First-principles data

At the SG4 level, SrMg$_2$Se$_3$ (Immm) shows a transverse speed of sound in a polycrystal of 2.561 km/s and an elastic Debye temperature of 296.9 K. According to DFT-HSE06, Cd4Zn2Se2TeS3 (P1) has a highest zone-centre vibration of the computed cell of 300.3 cm⁻¹ and an energy of mixing from Cd2ZnSeTe2 and Cd2ZnSeS2 in the Cmc21 structure of 11.62 meV/atom. According to LAK, TaAl$_2$ (Cmmm) has a density of states within about 0.2 eV of the Fermi level of 0.416 states/eV per atom. According to DFT-PBEsol, MgBeZn$_2$Te$_4$ (P3m1) has a static dielectric constant of 10.